Computed values

crystal & case & method & remark & activation barrier from the separately adsorbed reactants [eV] \\
\hline
reaction Ru(PhEt)(chd)* + O* → Ru(chd)* + cyclo[C(CH2CH3)(O)CHCHCHCHCH]* on Ru(0001) & PhEt: ethylbenzene, chd: 1,3-cyclohexadiene & r²SCAN+rVV10//rev-vdW-DF2 & the same calculation in rev-vdW-DF2 missed its lab check; the path may rise further; only an estimate, as no saddle converged & 2.30 \\